Ta2C (tantalum hemicarbide) (space group P-3m1, no. 164), niobium diffusion by exchange with a vacancy, substitutional on the Ta site, paired with V_Ta
functional: r²SCAN
m_Nb, lowest-energy state: 0 Bohr magnetons
defect-induced volume change upon relaxation, lowest-energy state: -2.1 Å3
minimum Nb-C distance in the ground state: 2.20 angstrom